We ran DFT (PBEsol) on HfTiMo2Si4 [Pmm2] (6 GPa) and found that its cell volume per atom is 14.6 Å^3/atom. We ran PET-OMat-S (machine-learned potential) on Au9CuAg2 [Cmmm] (4 GPa) and found that its cell volume per atom is 16.9 Å^3/atom. When WFe2Ni [P4/mmm] is calculated with DFT-LDA (remark: doubtful), the elastic stiffness constant C44 is 230.8 GPa, the ν_VRH is 0.275, the longitudinal sound velocity vl (polycrystalline) is 6.450 km s⁻¹, the S-wave velocity of the polycrystalline material is 3.595 km s⁻¹ and the elastic-constant Debye temperature TD is 535.3 K. We ran r2SCAN meta-GGA on Mn3Co2PtCu2 [Fmm2] (remark: doubtful: it relaxed to a cell whose proportions differ from the given one's by over 8%) and found that its E_f is -0.06 eV/atom. When Ag2HfSSe2 [C2/m] is calculated with OFR2, the cell volume per atom is 22.4 Å^3/atom. When Ti2TaAl [P4/mmm] is calculated with DFT-LDA, the average DOS within approximately ±0.2 eV of the Fermi level is 1.013 states/eV per atom and the ⟨vF⟩ is 3.420 10⁵ m/s. We ran SCAN+rVV10 on FrRbK2Cl4 [P2/m] and found that its electron effective mass m* is 0.42 m_e. When KN3 [R-3m] is calculated with rSCAN (remark: doubtful: it includes the strain energy of another functional's geometry), the E_f is -0.16 eV/atom. As measured, KN3 (I4/mcm) has a formation enthalpy of -1.4 kJ/mol, or -0.00363 eV/atom (298 K).